DFT results

manganese tungsten oxide (MnWO4) (#13), element: O, face: (0 0 1)
functional: r2SCAN+U
energy to create one oxygen vacancy on a crystal facet: 4.55 eV

HfW4O12 (#139)
functional: r2SCAN+U
energy to create one oxygen vacancy on a crystal facet: 3.77 eV

wolframite-type magnesium wolframate (#13)
functional: r2SCAN+U
energy to create one oxygen vacancy on a crystal facet: 5.39 eV

TaSbO4 (#52)
functional: DFT-r2SCAN
energy to create one oxygen vacancy on a crystal facet: 3.99 eV

Sr13Mn8O30 (P-1)
functional: r2SCAN+U
energy to create one oxygen vacancy on a crystal facet: 0.46 eV

Ca3In2O6 (Pmc21)
functional: DFT-r2SCAN
energy to create one oxygen vacancy on a crystal facet: 2.83 eV

BaZn2Si2O7 (#63)
functional: DFT-r2SCAN
energy to create one oxygen vacancy on a crystal facet: 5.08 eV

double perovskite Ba2NiMoO6 (Fm-3m), element: O, face: (1 0 0)
functional: r2SCAN+U
energy to create one oxygen vacancy on a crystal facet: 3.63 eV

BaCaV2O7 (Pnma)
functional: r2SCAN+U
energy to create one oxygen vacancy on a crystal facet: 4.23 eV

orthorhombic calcium metastannate
functional: DFT-r2SCAN
energy to create one oxygen vacancy on a crystal facet: 2.49 eV

HfV2O6 (#60), element: O
functional: r2SCAN+U
energy to create one oxygen vacancy on a crystal facet: 3.18 eV

tribarium silicate (Ba3SiO5) (#140), element: O, face: (0 0 1)
functional: DFT-r2SCAN
energy to create one oxygen vacancy on a crystal facet: 4.64 eV

AlV3O9 (#15)
functional: r2SCAN+U
energy to create one oxygen vacancy on a crystal facet: 2.83 eV

calcite-type VBO3 (R-3c)
functional: r2SCAN+U
energy to create one oxygen vacancy on a crystal facet: 6.01 eV

HfVO4 (P2/c), element: O
functional: r2SCAN+U
energy to create one oxygen vacancy on a crystal facet: 4.14 eV

Bi2Ga4O9 (#55)
functional: DFT-r2SCAN
energy to create one oxygen vacancy on a crystal facet: 3.33 eV

Ba2Co(PO4)2 (#14)
functional: r2SCAN+U
energy to create one oxygen vacancy on a crystal facet: 4.58 eV

K2MnO3 (#63)
functional: DFT-r2SCAN
energy to create one oxygen vacancy on a crystal facet: 3.49 eV

NiAsO3 (#162), element: O, face: (1 0 0)
functional: r2SCAN+U
energy to create one oxygen vacancy on a crystal facet: 2.35 eV

CaV3O8 (P21/m), element: O
functional: DFT-r2SCAN
energy to create one oxygen vacancy on a crystal facet: 2.93 eV

MgNb3O8 (#8)
functional: DFT-r2SCAN
energy to create one oxygen vacancy on a crystal facet: 4.98 eV

manganese metagermanate ilmenite
functional: r2SCAN+U
energy to create one oxygen vacancy on a crystal facet: 4.87 eV

Ga2V4O9 (#15)
functional: r2SCAN+U
energy to create one oxygen vacancy on a crystal facet: 4.77 eV

BaFe12O19 (P63/mmc)
functional: r2SCAN+U
energy to create one oxygen vacancy on a crystal facet: 0.87 eV